Computed values

crystal & space group & case & method & remark & result \\
\hline
SiICH₃(ads) → SiCH₃(ads) + I(ads) on Si-terminated NbSi₂(10-12) & - & - & r²SCAN+rVV10//rev-vdW-DF2 & the same calculation in rev-vdW-DF2 missed its lab check & forward barrier E_a,fwd, referenced to the adsorbed reactant 0.04 eV \\
aqueous [Cu(C2H8N2)2(H2O)]²⁺ & - & square pyramidal, doublet, ligand bound by 4 amine N; ligand, in any protonation state: ethylenediamine & ωB97M-V/SMD//B3LYP-D4 with 12 explicit outer waters & - & net IAO charge on the outer-sphere waters 0.28 e \\
TaRuTe4 & Pmn21 & r2SCAN structure, axes a < b < c & LAK & without dispersion, so weakly bound layers or chains may lie too far apart & mean Fermi velocity v_F 2.97 ×10⁵ m/s \\
bare (1-102) surface of α-Al2O3 & - & surface O atom (bonded to 3 Al; level with the surface's top heavy atom; one of 10 alike) & r²SCAN on r²SCAN+rVV10 geometries & - & ground-state QTAIM charge of O -1.64 e; Bader charge on O in the core-hole state, including the charge of the hole -0.92 e \\
(101) surface of α-cristobalite SiO2 with a single-silanol density of 4.9 nm⁻² & - & C atom (in C8H18MoN2; bonded to N and 3 C; one of 2 alike) of the adsorbed product of the step O-Mo(NtBu)2(NMe2)* + H → O-Mo(NtBu)2* + HNMe2 (earlier: Mo(NtBu)2(NMe2)2 binds at O-H and loses NMe2 as HNMe2), coverage 0.61 per nm² & HSE06 ΔSCF on r²SCAN+rVV10 geometries & not checked against measurements; the product may have lower forms & core-level C 1s binding-energy shift (relative to C bonded to N and 3 C in gaseous Mo(NtBu)2(NMe2)2) 0.12 eV \\
gas-phase reaction SiMe3(NEt2) → SiMe3(NHEt) + C2H4 & - & - & transition-state theory on CCSD(T)//PBE0-D3(BJ) & not checked against measurements & log10 k_uni (s⁻¹) in the high-pressure limit at 200 °C -17.9; log10 k_uni (s⁻¹) in the high-pressure limit at 300 °C -12.4; log10 k_uni (s⁻¹) in the high-pressure limit at 400 °C -8.6 \\
gas-phase dissociative electron attachment e⁻ + nBuSH → CH3CH2CH2CHSH⁻ + H & - & parent molecule: 1-butanethiol & CCSD(T)//ωB97X-D3(BJ) & not checked against measurements & 0 K thermochemical limit for the reaction 3.34 eV \\
amorphous carbon-doped silicon oxide (SiCOH) with a methyl/Si molar ratio of unity (represented by Si22C22O33H66) & - & one H2O molecule & transition-state theory on r²SCAN+rVV10 & not checked against measurements; the glass is a bond-switching model; uncertain by an order of magnitude or more; a real film may be far more permeable; in some cells a lower path may be missing & lg P at 200 °C (permeability P in mol/(m·s·Pa), dilute permeant, median over 5 cells) -13.9; lg P at 400 °C (permeability P in mol/(m·s·Pa), dilute permeant, median over 5 cells) -14.1 \\
gaseous SiHFCl & - & name: chlorofluorosilyl radical & ωB97X-D3(BJ) & - & Hirshfeld charge on Si 0.36 e; Hirshfeld charge on H -0.05 e; Hirshfeld charge on F -0.20 e; Hirshfeld charge on Cl -0.11 e; Hirshfeld N_α − N_β for the Si atom 0.74; Hirshfeld N_α − N_β for the H atom 0.09 \\
Br⁻ formation from gaseous NbOBr by electron-induced ion-pair dissociation, leaving NbO⁺ & - & - & CCSD(T)//ωB97X-D3(BJ) & not checked against measurements; some of this molecule's thresholds have a large triples correction & 0 K thermochemical limit for the reaction 7.74 eV \\
amorphous W2N with one added Be atom & - & relaxed from the largest voids, mean over sites & PBEsol on r²SCAN geometries & not checked against measurements; a learned potential made the glass; the glass settled further at some sites & E_sol (ref. bulk Be) -0.57 eV \\
nonpolar orthorhombic Pbcn polymorph of HfO2 at cation fractions of 3.12% Al and 3.12% Nb & - & stress-free, one quasi-random Hf30AlNbO64 cell & LDA & not checked against measurements & calculated band-gap energy (counting any defect levels) 3.62 eV \\
reaction ZrCpCl2* → ZrCl2* + (Cp)* on Si-terminated ZrSi2(021) (axes c < a < b) & - & - & rev-vdW-DF2 & this method puts whole depositions too far uphill & energy change of the surface reaction, each species adsorbed on its own 1.08 eV \\
CH2NH2 adsorbed on Hf/N-terminated HfN(100) & - & - & optB88-vdW//rev-vdW-DF2 & the same calculation in rev-vdW-DF2 missed its lab check; the program warned about an electronic state & energy of formation from CH4(g), NH3(g) and H2(g) -0.03 eV \\
Ru(EtCp)(dmpd) adsorbed on Ru(0001) precovered with 7.5 NH per nm² & - & 1.59 nm² cell, dmpd: 2,4-dimethylpentadienyl & RPBE//rev-vdW-DF2 & the same calculation in rev-vdW-DF2 missed its lab check on clean surfaces & adsorption energy, with more negative values meaning stronger binding 0.60 eV \\
a-HfO2 on a-SiO2 & - & interstitial H (charge +1; 1.7 Å into the amorphous SiO2 from the interface; nearest its centre are H at 0.0 Å, O at 1.0 Å and Si at 2.3 Å) in a stack & PBEsol on HSE06 geometries & atoms' shifts narrowly missed their lab check; one small model of the interface & initial-state Si 2p XPS shift produced by the defect at a single atomic site 3.2 Å from its center 0.30 eV; initial-state O 1s XPS shift produced by the defect at a single atomic site 3.4 Å from its center 0.50 eV; initial-state O 1s XPS shift produced by the defect at a single atomic site 3.5 Å from its center 0.33 eV; initial-state O 1s XPS shift produced by the defect at a single atomic site 3.6 Å from its center 0.27 eV \\
AlH(CH3)2Cl* + RhCl2* -> AlH(CH3)Cl* + Rh(CH3)Cl2* on Al/Rh-terminated RhAl (110) & - & - & harmonic transition-state theory on r²SCAN+rVV10//rev-vdW-DF2 & the same calculation in rev-vdW-DF2 missed its lab check on barriers; a bond is so stretched that an adsorbate may be little more than its pieces; the barrier may be far too high, as the path may not begin at the reactant's lowest pose & log10 of the forward rate constant in s⁻¹ at 200 °C, per site at unit coverages 0.6; log10 of the forward rate constant in s⁻¹ at 300 °C, per site at unit coverages 2.7; log10 of the forward rate constant in s⁻¹ at 400 °C, per site at unit coverages 4.2 \\
the reaction TaNF* → TaN* + F* on N-terminated ε-TaN(10-11) & - & - & rev-vdW-DF2 & this method puts whole depositions too far uphill & energy change of the surface reaction, each species adsorbed on its own 0.31 eV \\
otherwise hydrogen-covered silicon (110) surface & - & reaction Br* + H* → HBr(g) (recombinative desorption) at two top atoms that surface each other across a trough (Si-Br and Si-H), 1.25 nm² cell & r²SCAN+rVV10 & not checked against measurements & ΔE to the non-interacting products (reaction energy) 3.17 eV; reaction energy to the adsorbed products, before desorption 2.86 eV; energy required to desorb the gaseous product 0.31 eV \\
gas-phase reaction HfI4 + Si(CH3)(OSiH3)3 → Hf(CH3)I3 + SiI(OSiH3)3 & - & second reactant: a molecular model of a methyl; surface modeled: a low-k organosilicate & CCSD(T)//ωB97X-D3(BJ) & not checked against measurements & heat of reaction ΔH at 298 K 105.5 kJ mol⁻¹ \\
disordered RuO2 layer on Ru(0001), with 3.8 OH per nm² (a model of ruthenium's native oxide) & - & reaction Ru(tmm)(CO)3 → Ru(tmm)(CO)2* + CO (Ru(tmm)(CO)3 = tricarbonyl(trimethylenemethane)ruthenium) at a full inhibitor layer of acetic acid (bound by AcOH + OH* → C2H3O2* + H2O; 3.8 per nm²), less one molecule per cell,, 1.57 nm² cell & r²SCAN+rVV10 & not checked against measurements; from a constrained structure, not a true saddle; one patch of a glass that a learned potential made; the reference layer relaxed to a lower form; the true top may be higher & E_TS − E(separated reactants) 0.49 eV; activation barrier from the adsorbed state 1.31 eV; transition-state energy difference between the inhibited and uninhibited surfaces (inhibited − uninhibited, each at its best site) 0.16 eV \\
InGaZnO4 with an amorphous structure & - & Zn atom (bonded to 4 O; 2.43 Å from the defect) at interstitial H (charge +1; as a hydroxyl; nearest metals Ga at 2.4 Å, Zn at 2.4 Å, Zn at 2.5 Å, Zn at 2.8 Å and Ga at 2.9 Å) & r²SCAN & not checked against measurements; a learned potential made the glass; without the cell's charged background, about 0.2 eV higher per unit of positive charge; with the core hole its sign may differ & ΔE_B(Zn 1s, initial state) with respect to the pristine-film Zn average 0.00 eV; initial-state contribution to the Zn 1s binding energy shift, referenced to the same atom with no defect present -0.04 eV \\
F adatom on a freestanding 1T-phase SnS2 monolayer & - & - & r²SCAN+rVV10+SOC & the same atoms are lower as another defect; one charge is never the lowest in HSE06 (negative U); such values missed their lab check & trap level E_t − E_v (+1/0) 1.00 eV; trap depth E_c − E_t (+1/0) 0.95 eV; vacuum-referenced (+1/0) charge transition level -6.11 eV; trap level E_t − E_v (0/−1) 1.10 eV; trap depth E_c − E_t (0/−1) 0.86 eV; vacuum-referenced (0/-1) charge transition level -6.01 eV \\
gas-phase dissociative electron attachment e⁻ + AlCpH → AlCp + H⁻ & - & - & ωB97M-V//ωB97X-D3(BJ) & not checked against measurements & 0 K thermochemical limit for the reaction 0.27 eV \\